{"formula": "pristine tungsten (100) surface", "case": "one impact of a neutral 15 eV He atom, incident along the normal, on a line that passes 1.18 Å from W at the top and 1.37 Å from W 1.5 Å below the top, slab at 0 K, depths below the host's highest atom, negative above it", "xc": "r²SCAN molecular dynamics", "remark": "one trajectory, not a mean", "E_kin,slab(t = 264.1 fs) [eV]": 2.98}
{"formula": "bare Pt(111)", "case": "one impact of a neutral 6.8 eV Xe atom, incident at 45° from the normal, on a line that passes 1.61 Å from Pt at the top and 1.20 Å from Pt at the top, slab at 0 K, depths below the host's highest atom, negative above it", "xc": "r²SCAN molecular dynamics", "remark": "one trajectory, not a mean", "E_kin,slab(t = 408.6 fs) [eV]": 0.98}
{"formula": "HfO2(-111) (monoclinic, fluorinated, 18.3 F/nm²)", "case": "one impact of a neutral 25 eV F atom, incident along the normal, on a line that passes 1.14 Å from F 1.0 Å above the top and 1.30 Å from Hf 0.5 Å below the top, slab at 0 K, depths below the host's highest atom, negative above it", "xc": "r²SCAN molecular dynamics", "remark": "one trajectory, not a mean", "E_kin,slab(t = 26.7 fs) [eV]": 4.25, "E_kin,slab(t = 32.2 fs) [eV]": 5.29, "E_kin,slab(t = 39.6 fs) [eV]": 8.49, "E_kin,slab(t = 93.7 fs) [eV]": 8.93, "E_kin,slab(t = 177.8 fs) [eV]": 10.21, "E_kin,slab(t = 239.6 fs) [eV]": 8.69}
{"formula": "Si(100)-(2×1) surface with all dimers doubly occupied by F (one per dimer atom)", "case": "one impact of a neutral 25 eV Ar atom, incident along the normal, on a line that passes 1.28 Å from F 1.5 Å above the top and 1.26 Å from Si at the top, slab at 0 K, depths below the host's highest atom, negative above it", "xc": "r²SCAN molecular dynamics", "remark": "one trajectory, not a mean", "E_kin,slab(t = 245 fs) [eV]": 6.53, "E_kin,slab(t = 410.5 fs) [eV]": 6.86}
{"formula": "initially bare Cu(111), after adding 9.1 Cl per nm²", "case": "one impact of a neutral 25 eV Ar atom, incident along the normal, on a line that passes 0.30 Å from Cu 0.5 Å below the top and 1.30 Å from Cu 2.5 Å below the top, slab at 0 K, depths below the host's highest atom, negative above it", "xc": "r²SCAN molecular dynamics", "remark": "one trajectory, not a mean", "E_kin,slab(t = 1.2 fs) [eV]": 0.00, "E_kin,slab(t = 7.1 fs) [eV]": 0.00, "E_kin,slab(t = 13 fs) [eV]": 0.00, "E_kin,slab(t = 19 fs) [eV]": 0.01, "E_kin,slab(t = 25.1 fs) [eV]": 0.11, "E_kin,slab(t = 30.8 fs) [eV]": 6.51}
{"formula": "graphite(0001)", "case": "one impact of a neutral 42 eV Ar atom, incident along the normal, aimed at a point 0.1 Å from the highest C atom, on a line that passes 0.10 Å from C at the top and 1.36 Å from C at the top, slab at 0 K, depths below the host's highest atom, negative above it", "xc": "r²SCAN molecular dynamics", "remark": "one trajectory, not a mean", "E_kin,slab(t = 59 fs) [eV]": 16.32, "E_kin,slab(t = 74.6 fs) [eV]": 14.16, "E_kin,slab(t = 84.2 fs) [eV]": 14.67, "E_kin,slab(t = 94.1 fs) [eV]": 14.06, "E_kin,slab(t = 136.2 fs) [eV]": 14.59}
{"formula": "monolayer of MoS2", "case": "one impact of a neutral 15 eV Ar atom, incident along the normal, on a line that passes 1.44 Å from S at the top and 1.89 Å from S at the top, slab at 0 K, depths below the host's highest atom, negative above it", "xc": "r²SCAN molecular dynamics", "remark": "one trajectory, not a mean", "E_kin,slab(t = 70.3 fs) [eV]": 4.14, "E_kin,slab(t = 88.2 fs) [eV]": 2.81, "E_kin,slab(t = 101.4 fs) [eV]": 3.56, "E_kin,slab(t = 113.9 fs) [eV]": 3.73, "E_kin,slab(t = 126.2 fs) [eV]": 3.68, "E_kin,slab(t = 170 fs) [eV]": 4.79}
{"formula": "pristine ruthenium (0001) surface", "case": "one impact of a neutral 15 eV Ar atom, incident along the normal, aimed at a point 0.1 Å from the highest Ru atom, on a line that passes 0.10 Å from Ru at the top and 1.48 Å from Ru 2.0 Å below the top, slab at 0 K, depths below the host's highest atom, negative above it", "xc": "r²SCAN molecular dynamics", "remark": "one trajectory, not a mean", "E_kin,slab(t = 1.3 fs) [eV]": 0.00, "E_kin,slab(t = 8.9 fs) [eV]": 0.00, "E_kin,slab(t = 16.6 fs) [eV]": 0.00, "E_kin,slab(t = 24.3 fs) [eV]": 0.00, "E_kin,slab(t = 34.9 fs) [eV]": 2.50, "E_kin,slab(t = 54.8 fs) [eV]": 4.88}
{"formula": "rearranged form of amorphous SiO2 with F", "case": "one impact of a neutral 25 eV Cl atom, incident along the normal, on a line that passes 0.56 Å from F 1.4 Å below the top and 0.92 Å from Si 2.3 Å below the top, slab at 0 K, depths below the host's highest atom, negative above it", "xc": "r²SCAN molecular dynamics", "remark": "one trajectory, not a mean; a learned potential made the glass", "E_kin,slab(t = 39.7 fs) [eV]": 13.23, "E_kin,slab(t = 60.7 fs) [eV]": 12.27, "E_kin,slab(t = 102.2 fs) [eV]": 6.07, "E_kin,slab(t = 140.7 fs) [eV]": 5.37, "E_kin,slab(t = 176.7 fs) [eV]": 5.96, "E_kin,slab(t = 218.7 fs) [eV]": 5.65}